Relaxed structures from a DFT study of the gas-phase protolysis Ir(EtCp)(CO)2 + HCl → IrCl(CO)2 + EtCpH; EtCpH: 1-ethylcyclopentadiene

They can include metastable forms and fragments. Learned potentials proposed many of the starting structures.

The products' complex (9 C, 1 Cl, 10 H, 1 Ir and 2 O atoms, singlet), relaxed in ωB97X-D3(BJ):
23
pbc="F F F"
Ir 1.44 1.471 1.569
C -2.251 -2.189 -0.742
H -2.28 -2.146 0.359
H -3.269 -2.41 -1.096
H -1.602 -3.03 -1.032
C -1.747 -0.874 -1.327
H -1.779 -0.908 -2.431
H -2.425 -0.049 -1.042
C -0.359 -0.493 -0.905
C 0.463 -1.136 -0.046
H 0.259 -2.075 0.471
C 1.7 -0.355 0.128
H 2.616 -0.74 0.579
C 1.605 0.816 -0.612
H 2.458 1.432 -0.902
C 0.305 0.776 -1.381
H 0.529 0.709 -2.462
C 1.424 2.374 3.232
O 1.432 2.917 4.231
C -0.406 1.343 1.56
O -1.551 1.27 1.548
Cl 3.768 1.629 1.553
H -0.33 1.669 -1.253

The reactants' complex (9 C, 1 Cl, 10 H, 1 Ir and 2 O atoms, singlet), relaxed in ωB97X-D3(BJ):
23
pbc="F F F"
Ir 0.822 -0.216 -1.103
C -1.696 1.638 0.991
H -2.645 1.96 1.446
H -1.85 1.568 -0.096
H -0.951 2.426 1.183
C -1.258 0.29 1.561
H -2.015 -0.475 1.332
H -1.199 0.354 2.663
C 0.077 -0.197 1.065
C 1.287 0.586 0.932
H 1.371 1.651 1.143
C 2.37 -0.274 0.573
H 3.41 0.016 0.434
C 1.814 -1.573 0.373
H 2.365 -2.463 0.072
C 0.413 -1.532 0.714
H -0.277 -2.375 0.698
C 0.281 1.294 -2.049
O -0.045 2.241 -2.611
C 0.944 -1.165 -2.704
O 1.031 -1.767 -3.677
Cl -2.754 -1.174 -1.495
H -1.494 -0.815 -1.446
